Computed values

PET-MAD-S 1.6 (machine-learned potential) gives AgPt₄Sr [#216] a K_0 of 142 GPa.

PET-OMat-S (machine-learned potential) gives Cu₃K₂CsAs₂ [#166] a K_0 of 23 GPa.

DFT (PBEsol) predicts that IrRbCs₂Cl₆ [#225] has a K_0 of 21 GPa.

Stillinger-Weber (force field) gives Zn₂HgCd₂S₅ [#160] a K_0 of 78 GPa.

PET-OMat-S (machine-learned potential) predicts that Zn2Cd2SeS2Te [Cm] has a K_0 of 50 GPa.

DFT (PBEsol) gives Mg₂Eu₂SiGe [#26] a K_0 of 52 GPa.

HSE06 hybrid DFT predicts that Al₂Zn₂Gd [#139] has a K_0 of 82 GPa.

BEEF-vdW gives CrAs2 [P-6m2] a K_0 of 91 GPa.

PET-OMAD-S (machine-learned potential) gives GaAl3Sb3As [Pm] a K_0 of 52 GPa.

MACE-MPA-0 (machine-learned potential) gives ZnAl2SnN4 [I-4] a K_0 of 173 GPa.

HISS gives AgLaO [#129] a K_0 of 59 GPa.

HSE06 hybrid DFT gives NbZnLaPbO₆ [#146] a K_0 of 106 GPa.

PET-MAD-S 1.6 (machine-learned potential) predicts that Zr₂TiN [#71] has a K_0 of 122 GPa.

GFN1-xTB (tight binding) gives Al5PAs4 [I-4m2] a K_0 of 68 GPa.

MACE-MPA-0+D3(BJ) (machine-learned potential) predicts that AgCuB₂O₄ [#5] has a K_0 of 71 GPa.

DFT (PBEsol) predicts that BaCa2LaNi [P4/mmm] has a K_0 of 27 GPa.

PET-OMat-S (machine-learned potential) gives Ga₄P₂AsSb [#115] a K_0 of 61 GPa.

MACE-MPA-0 (machine-learned potential) gives Nb₃CN₂ [#38] a K_0 of 273 GPa.

MACE-MPA-0 (machine-learned potential) predicts that GaAl₃GeSb₂Te [#8] has a K_0 of 51 GPa.

MACE-MPA-0 (machine-learned potential) gives Cr₂HfN [#129] a K_0 of 242 GPa.

PET-OMat-S (machine-learned potential) predicts that Al5P3Sb2 [I-4m2] has a K_0 of 66 GPa.

DFT (PBEsol) gives ZrHfN2 [Pmmn] a K_0 of 276 GPa.

DFT (PBEsol) gives Sn₃Zr₈Ge [#89] a K_0 of 114 GPa.

DFT (PBEsol) predicts that Sc₂Ca₂Si₂O [#139] has a K_0 of 75 GPa.

SevenNet-0 (machine-learned potential) predicts that MnFe₇ [#229] has a K_0 of 108 GPa.

SevenNet-0 (machine-learned potential) gives HfZrN2O [I4mm] a K_0 of 132 GPa.

DFT (PBEsol) predicts that Zn₃HgS₂Se₂ [#35] has a K_0 of 67 GPa.

MACE-MPA-0 (machine-learned potential) predicts that Nb2TaMo [Cmm2] has a K_0 of 209 GPa.

DFT (PBEsol) predicts that TiHfSi [#46] has a K_0 of 147 GPa.

HSE03+SOC gives AuK₅O₂S [#123] a K_0 of 27 GPa.

DFT (PBEsol) predicts that Mo₃VN₄ [#164] has a K_0 of 374 GPa.

PET-OMat-S (machine-learned potential) predicts that GaHg₂CuSe₄ [#121] has a K_0 of 50 GPa.